{"compound": "Cu2O(100) with 5.6 bridging OH per nm² (a model of copper's native oxide), carrying the product of O-H* + MoO2(acac)2 → O-MoO2(acac)* + Hacac", "system": "reaction MoO2(acac)* + H2 → MoHO2* + Hacac, simulation cell cross-section 1.43 nm²", "method": "optB88-vdW//r2SCAN+rVV10", "remark": "not checked against measurements; the precursor's own reaction is doubtful", "activation barrier (from the adsorbed state) [eV]": 1.24, "transition-state energy (relative to the separated reactants) [eV]": 1.12, "reaction energy (from the separated reactants to the adsorbed products) [eV]": 0.67, "reaction energy (from the separated reactants to the separated products) [eV]": 1.58, "desorption energy of the gaseous product [eV]": 0.92}
{"compound": "HfO2(-111) (monoclinic, hydroxylated, terminal OH 2.3/nm², bridging OH 2.3/nm²)", "system": "bis(ethylcyclopentadienyl)ruthenium adsorbed on a full inhibitor layer of (dimethylamino)trimethylsilane (bound by SiMe3(NMe2) + H* → SiC3H9* + C2H7N; 3.1 per nm²), less one molecule per cell,, simulation cell cross-section 1.31 nm²", "method": "transition-state theory on HSE06-D3(BJ)//r2SCAN+rVV10", "remark": "not checked against measurements; the reference layer relaxed to a lower form; with estimated vibrations", "Arrhenius activation energy of molecular desorption (250 °C) [eV]": 0.69, "log10 of the rate constant of molecular desorption in s⁻¹ (150 °C)": 10.0, "log10 of the rate constant of molecular desorption in s⁻¹ (250 °C)": 11.6, "log10 of the rate constant of molecular desorption in s⁻¹ (350 °C)": 12.7}
{"compound": "clean (0001) facet of Ru", "system": "reaction C4H11OSi* + H2 → SiMe3(OMe) + H* at a full inhibitor layer of methoxytrimethylsilane (bound by SiMe3(OMe) → SiC4H11O* + ½ H2; 2.5 per nm²), simulation cell cross-section 1.57 nm²", "method": "RPBE//r2SCAN+rVV10", "remark": "r2SCAN+rVV10 missed its lab check on layers' densities and losses; a barrierless path may exist; a higher saddle may lie on the way; some of the layer's molecules broke further as it was packed", "transition-state energy (relative to the separated reactants) [eV]": 0.29, "largest barrier from a minimum on the path itself [eV]": 0.80}
{"compound": "clean (110) facet of W", "system": "reaction [C11H26NSi]* + HfCp(NMe2)3 → NMe2* + [C11H26NSi]Hf(C5H5)(NMe2)2* (HfCp(NMe2)3 = (cyclopentadienyl)tris(dimethylamido)hafnium) at a full inhibitor layer of (dimethylamino)dimethyl(octyl)silane (bound by SiMe2(nOct)(NMe2) → SiC11H26N* + CH3*; 1.3 per nm²), lateral cell area 1.48 nm², under 10 Pa of gas", "method": "transition-state theory on r2SCAN+rVV10", "remark": "not checked against measurements; from a constrained structure, not a true saddle; with estimated vibrations", "log10 of the prefactor of the reaction from the adsorbed state in s⁻¹ (250 °C)": 8.2, "log10 of the rate constant of the reaction from the adsorbed state in s⁻¹ (250 °C)": -32.7}
{"compound": "OH-terminated amorphous SiO2 (4.1 OH nm⁻²)", "system": "reaction O-H* + MoCl5 → O-MoCl4* + HCl at a full inhibitor layer of (dimethylamino)dimethyl(3,3,3-trifluoropropyl)silane (bound by SiMe2(C2H4CF3)(NMe2) + H* → SiC5H10F3* + C2H7N; 2.1 per nm²), less one molecule per cell,, lateral cell area 1.45 nm², under 10 Pa of gas", "method": "transition-state theory on rev-vdW-DF2//r2SCAN+rVV10", "remark": "not checked against measurements; one patch of a glass that a learned potential made; the slab has a lower form; with estimated vibrations", "log10 of the net rate per site in s⁻¹, ignoring competing reactions (250 °C)": -1.3, "log10 of the net rate per site in s⁻¹, ignoring competing reactions (400 °C)": -1.2, "log10 of the net rate per site in s⁻¹, ignoring competing reactions (550 °C)": -1.1}
{"compound": "bare NiSi(010), in the setting Pnma, whose b is the shortest axis", "system": "reaction Ru(EtCp)2 → C14H17Ru* + H* (by C-H scission; Ru(EtCp)2 = bis(ethylcyclopentadienyl)ruthenium), 1.13 nm² cell, gas at 10 Pa", "method": "transition-state theory on r2SCAN+rVV10", "remark": "this method missed its lab check on sticking probabilities; a higher saddle may lie on the way; assumes that the H is carried off; crowded by its periodic images; the adsorbed molecule has a nearly broken bond; the slab has a lower form; with estimated vibrations", "log10 of the net rate per site in s⁻¹, ignoring competing reactions (150 °C)": 2.4, "log10 of the net rate per site in s⁻¹, ignoring competing reactions (250 °C)": 4.0, "log10 of the net rate per site in s⁻¹, ignoring competing reactions (350 °C)": 4.1, "log10 of the net rate per site in s⁻¹, ignoring competing reactions (450 °C)": 4.1}
{"compound": "clean (111) facet of Cu", "system": "reaction Ru(acac)3 → Ru(acac)2* + acac* (Ru(acac)3 = tris(acetylacetonato)ruthenium), lateral cell area 1.48 nm², under 10 Pa of gas", "method": "transition-state theory on rev-vdW-DF2//r2SCAN+rVV10", "remark": "this method missed its lab check on sticking probabilities; a lower, reacted state exists; the saddle may be that of another motion", "Arrhenius activation energy of the reaction from the adsorbed state (250 °C) [eV]": 0.44, "log10 of the rate constant of the reaction from the adsorbed state in s⁻¹ (250 °C)": 8.4, "log10 of the reverse rate constant in s⁻¹ (250 °C)": 3.8, "log10 of the forward rate per site in s⁻¹, ignoring the reverse reaction (250 °C)": -3.7}
{"compound": "clean (100) surface of TiN", "system": "reaction C3H7O* + H2 → iPrOH + H* at a full inhibitor layer of isopropanol (bound by iPrOH → C3H7O* + ½ H2; 5.0 per nm²), lateral cell area 1.78 nm², under 10 Pa of gas", "method": "transition-state theory on rev-vdW-DF2//r2SCAN+rVV10", "remark": "r2SCAN+rVV10 missed its lab check on layers' densities and losses; the reference surface relaxed to a lower form", "log10 of the net rate per site in s⁻¹, ignoring competing reactions (150 °C)": -10.3, "log10 of the net rate per site in s⁻¹, ignoring competing reactions (250 °C)": -6.8, "log10 of the net rate per site in s⁻¹, ignoring competing reactions (350 °C)": -4.5, "log10 of the net rate per site in s⁻¹, ignoring competing reactions (450 °C)": -3.1}